According to r²SCAN, Br2 Eu1 H2 O2 Pb1 in Cm, #8 has a hole mass (along b) of 44 m_e. According to r2SCAN+U, Cr1 Mo1 O3 in R3̄, #148 has a hole mass (in the ab plane) of 5.4 m_e and a hole mass (along c) of 5.1 m_e. At the r²SCAN level, Ca2(Se2O5)(SeO3) in P-1 shows a hole mass (at 28° from c) of 4.1 m_e, a hole mass (at 24° from the normal to the ac plane) of 6.7 m_e and a hole mass (at 18° from the normal to the bc plane) of 32 m_e. According to r2SCAN+rVV10, As1 Ca2 O1 Sb1 Sr2 in I4mm, #107 has a hole mass (in the ab plane) of 0.29 m_e and a hole mass (along c) of 14 m_e. At the r²SCAN level, Ba1 O6 Te1 Ti1 in P3̄1c, #163 shows a hole mass (in the ab plane) of 3.7 m_e and a hole mass (along c) of 2.9 m_e. At the r2SCAN+U+rVV10 level, Cl6 Fe1 K2 Sn1 in P1̄, #2 shows a hole mass (at 10° from b) of 1.0 m_e, a hole mass (at 19° from a) of 1.8 m_e and a hole mass (at 2° from the normal to the ab plane) of 13 m_e. At the r²SCAN level, B1 Ba1 F6 In1 in P1, #1 shows a hole mass (at 8° from a) of 3.0 m_e and a hole mass (at 8° from b) of 4.6 m_e. According to r2SCAN+rVV10, C₆H₁₅SSb in P31c, #159 has a hole mass (in the ab plane) of 27 m_e and a hole mass (along c) of 15 m_e. At the r2SCAN+rVV10 level, CsCdIrBr6 in P312 shows a hole mass (in the ab plane) of 4.7 m_e and a hole mass (along c) of 13 m_e. According to r²SCAN, LaAgF4 in P4/mmm has a hole mass (in the ab plane) of 8.7 m_e and a hole mass (along c) of 20 m_e. At the r2SCAN+U level, Bi2 Ni1 O6 Sn1 in P2₁/c, #14 shows a hole mass (at 25° from the normal to the bc plane) of 1.7 m_e, a hole mass (along b) of 3.5 m_e and a hole mass (at 5° from [10−1]) of 4.2 m_e. At the r²SCAN level, Co1 H3 Sc1 in Cmcm, #63 shows a hole mass (along a) of 1.5 m_e, a hole mass (along c) of 2.1 m_e and a hole mass (along b) of 2.4 m_e.